| compound | system | functional | remark | result |
|---|---|---|---|---|
| β-phase Si<sub>3</sub>N<sub>4</sub>(0001) with surface group densities of 6.0 nm⁻² (NH<sub>2</sub>) and 6.0 nm⁻² (NH) | reaction N-H* + SiH(NMe2)3 → N-Si(NMe2)3* + H2 (first ligand exchange), 1.50 nm² slab cell | ωB97M-V//r2SCAN+rVV10 | r2SCAN+rVV10 missed its lab check on barriers; includes a rearrangement after desorption | energetic span of the reaction path, desorption included (largest rise from any state to a later one) 2.15 eV |
| Si(111) with every top Si atom bearing a single H | etch step (*Si)SiCl3 + Cl(g) → *Si• + SiCl4(g) (Cl• breaking the last Si-Si back bond; once the site has reacted with 2 HCl), lateral cell area of 1.15 nm² | RPBE//r2SCAN+rVV10 | r2SCAN+rVV10 missed its lab check on barriers; a barrierless path may exist; semilocal DFT tends to lower or remove radicals' barriers; the path was followed in a higher electronic state | effective barrier including desorption, defined as the largest rise from any state to a later state 0.34 eV |